Computed values

We ran r²SCAN on Y4CSe3 [I4/mmm, tetragonal] and found that its theoretical E_g is 0.00 eV.

We ran HSE06 with spin-orbit coupling where it matters, over all directions on Tl2Pt2O7 [Fd-3m, cubic] and found that its conduction-band effective mass is 0.47 m_0.

When CuAl7W12O48 [P1, triclinic] is calculated with HSE, the theoretical E_g is 2.46 eV.

When the (130) TaW5 surface [Cmmm, orthorhombic] is calculated with r²SCAN, the surface energy σ is 3.74 J m⁻².

When Sr2Ca2As2O [I4/mmm, tetragonal] is calculated with r²SCAN+rVV10, the average volume per atom is 24.2 A^3/atom.

When Pr3Ni4Ga4 [Immm] is calculated with r²SCAN (remark: 4f moments left out), the net magnetization is 0.00 μB/atom.

We ran r²SCAN on the (100) K2NaFeO3 surface [C2/m, monoclinic] and found that its surface energy σ is 0.55 J m⁻².

We ran r²SCAN on ScTi7Nb8C16 [P-1, triclinic] and found that its mass per unit volume is 6.30 g cm⁻³, its formation energy ΔE_cp relative to the most competing phases is 11 meV/atom, its atomisation energy per atom is 7.39 eV per atom and its total DOS at the Fermi energy is 0.29 per eV per atom.